Simulation summary

Calculations on cubic rubidium hexafluorohafnate (Fm$\bar{3}$m) with PBE yield a theoretical density of 4.10 g/cc, an energy relative to the most stable decomposition products of 33 meV per atom and a crystal binding energy relative to isolated atoms of 5.05 eV per atom.

With r²SCAN, we obtain for hexagonal As3 Mn2 Ni1 Sr2 (P6$_{3}$/mmc) a theoretical density of 5.27 g/cc, an energy relative to the most stable decomposition products of 33 meV per atom, a crystal binding energy relative to isolated atoms of 3.81 eV per atom and a DOS(E$_{F}$) of 0.35 per eV per atom.

Calculations on monoclinic Li5 O6 Os1 (C2/m) with r²SCAN yield a theoretical density of 5.21 g/cc, an energy relative to the most stable decomposition products of -127 meV per atom and a crystal binding energy relative to isolated atoms of 4.61 eV per atom.

With r²SCAN+U, we obtain for tetragonal Cr1 Nb1 O6 V1 (P4$_{2}$nm) a theoretical density of 5.13 g/cc and an energy relative to the most stable decomposition products of 7 meV per atom.